When the etch step (*CH2)2(*O)SiF + H2O(g) → (*CH2)2SiF(OH) + *OH (H2O breaking the Si-O back bond; CH2 in place of two of the site's O neighbours) on α-cristobalite SiO2(101) with 4.9 single silanols per nm² (1.63 nm² cell) is calculated with RPBE//r2SCAN+rVV10 (remark: not checked against measurements), the energy of adsorption before reaction (negative = favourable) is -0.35 eV, the ΔE_rxn from isolated reactants to product is 0.70 eV and the relative energy of the product at the best site found (separated reactants as zero) is 0.74 eV.